First-principles data

Formula	Symmetry	System	Theory	Substitutional energy [eV]
Ba2 Fe1 O6 Ti1	Fm-3m	Mo-on-Ti substitution (MoTi), site fraction 1/4	DFT (PBEsol)	2.18
zinc blende gallium nitride	-	Mn-on-Ga substitution (MnGa), site fraction 1/16	r2SCAN+rVV10	1.48